DFT results

Compound & Space group & Case & Method & Remark & m$_e$* [m_e] \\
\hline
Sc2O3 & P-3m1 & - & PBEsol & - & 0.92 \\
ordered In$_{0.75}$Al$_{0.25}$As$_{0.5}$P$_{0.5}$ & Pmm2 & 2/2 superlattice & PBE & - & 0.04 \\
In3GaSe2S2 & P3m1 & - & SCAN & - & 0.14 \\
Al$_2$PBr & Pmn2$_1$ & - & PBEsol & - & 0.93 \\
ordered HfSn$_{0.5}$Si$_{0.5}$O$_4$ & P-1 & 1/1 superlattice & PW91 & - & 0.46 \\
MgZnSnSiO6 & R3 & 1 + 1 superlattice & PBE & - & 0.31 \\
ordered BeI$_{0.5}$Br$_{1.5}$ & Cm & - & LDA & - & 0.28 \\
Sn2Ge2Se2TeS & Pm & 1 + 1 superlattice & LDA & doubtful & 0.25 \\
Cs$_2$CdPbF$_6$ & R-3m & 2/2 superlattice & LDA & - & 0.51 \\
ordered Ga$_{0.5}$Al$_{0.5}$As$_{0.5}$P$_{0.5}$ & Pm & 3/3 superlattice & PBE & - & 0.12 \\
MgZnCd2Te4 & P-4m2 & 1 + 1 superlattice & GLLB-SC & - & 0.13 \\
ferroelectric lithium tantalate & - & - & PBEsol & doubtful & 0.94 \\
ordered In$_{0.25}$Ga$_{0.25}$Al$_{0.5}$N & Pm & 2/2 superlattice & PBEsol & - & 0.21 \\
ordered AgGa$_{0.5}$Al$_{0.5}$O$_2$ & P-3m1 & - & PBE & - & 0.36 \\
SiGeN$_2$O & Cm & 1/1 superlattice & PBE+D3(BJ) & - & 0.46 \\
rocksalt cesium bromide & Fm-3m & - & r2SCAN & - & 0.39 \\
ordered PbTe$_{0.25}$S$_{0.25}$Se$_{0.5}$ & P2$_1$/m & 2/2 superlattice & revPBE & doubtful & 0.14 \\
H$_2$Cd$_2$O$_2$BrCl & P3m1 & 2/2 superlattice & LDA & - & 0.26 \\
KLaHf$_2$O$_6$ & Pmm2 & - & optB88-vdW & - & 0.91 \\
ordered In$_{0.5}$Al$_{0.5}$P & Pmc2$_1$ & - & PBE+D3 & - & 0.28 \\
Zn3SSeTe & Cm, no. 8 & - & PBE & - & 0.10 \\
ZrSnSe$_4$ & P3m1 & - & PBE+D3(BJ) & - & 0.43 \\
ordered Mg$_{0.25}$Zn$_{0.25}$Cd$_{0.5}$O & P-4m2 & 1/1 superlattice & PBEsol & - & 0.11 \\
HgZnSiSe$_2$S$_2$ & P-4 & 2/2 superlattice & PBE+D3(BJ)+U & - & 0.19 \\